Computed values

Li4ClF3 in Pm-3m by GGA-PBEsol (remark: doubtful: the cell and its end members may not have kept one structure) → LiF–LiCl mixing energy (Fm-3m endmembers as reference) 162.8 meV per atom
Li4Cl3F in Pm-3m by PBEsol+D3 (remark: doubtful: it includes the strain energy of another functional's geometry) → LiF–LiCl mixing energy (Fm-3m endmembers as reference) 121.0 meV per atom